Within HSEsol+SOC, Ta5Mo3 in P4/mmm is found to have a density of states within about 0.2 eV of the Fermi level of 0.714 states/eV per atom. Within HSE06, Lu10CuAu in I4/mmm (+2.4% strain applied along the [001] axis) is found to have a calculated band gap of 0.00 eV.